amorphous In-Ga-Zn oxide (In:Ga:Zn = 1:3:2), Zn atom (neighbours O at 2.01, 2.02, 2.07, 2.13 and 2.25 Å; nearest metal Zn at 2.68 Å), defect-free, quenched sample 4 by r²SCAN ΔSCF (remark: not checked against measurements; a learned potential made the glass) => XPS chemical shift ΔE_b of the Zn 2p level relative to its mean in the defect-free film -0.20 eV
gaseous TiCl(NH2)3, name: triamidochlorotitanium by binary-encounter-Bethe (BEB) theory on Hartree-Fock orbitals with an ωB97M-V threshold (remark: not checked against measurements; Hartree-Fock's electronic state may differ from DFT's) => Maxwell-averaged electron ionisation rate coefficient ⟨σv⟩ at T_e = 2 eV 3.1e-16 m³/s, Maxwell-averaged electron ionisation rate coefficient ⟨σv⟩ at T_e = 3 eV 2.7e-15 m³/s, Maxwell-averaged electron ionisation rate coefficient ⟨σv⟩ at T_e = 5 eV 1.8e-14 m³/s, Maxwell-averaged electron ionisation rate coefficient ⟨σv⟩ at T_e = 10 eV 9.6e-14 m³/s